DFT results

## WHf15O32 in P1, (100)-oriented surface
r2SCAN meta-GGA results
surface energy γ: 1.70 J/m^2

## CdNi2MnSb2 in I-42d, (101)-oriented surface, another cut
r2SCAN meta-GGA results
surface energy γ: 1.14 J/m^2

## MgSrSi2O6 in C2/c, (010)-oriented surface
r2SCAN meta-GGA results
surface energy γ: 1.00 J/m^2

## CoMnV5N7 in P3m1, (01-17) surface
r2SCAN meta-GGA results
surface energy γ: 2.50 J/m^2

## Zr2HfSc6N6 in P-31m, (0001)-oriented surface
r²SCAN+rVV10 results
surface energy γ: 1.72 J/m^2

## ScWN3 in R3c, (10-14) surface
r2SCAN meta-GGA results
remark: may be polar
surface energy γ: 2.31 J/m^2

## CaCu4Zn5In2 in P4/mbm, (211) surface
r2SCAN meta-GGA results
surface energy γ: 1.16 J/m^2

## RhNiTa6 in Pm-3, (100)-oriented surface, no spin
r2SCAN meta-GGA results
surface energy γ: 2.90 J/m^2

## Tl3Sb3O11 in R-3, (10-11)-oriented surface
r2SCAN meta-GGA results
surface energy γ: 0.81 J/m^2

## Zr2Ge3 in Pmmn, (113) surface
r2SCAN meta-GGA results
surface energy γ: 1.11 J/m^2

## LaB3O6 in R-3c, (01-18)-oriented surface
r²SCAN+rVV10 results
remark: perhaps lowered by a distortion
surface energy γ: 0.48 J/m^2

## Mn6SiB2 in Immm, (011) surface
r2SCAN meta-GGA results
surface energy γ: 2.23 J/m^2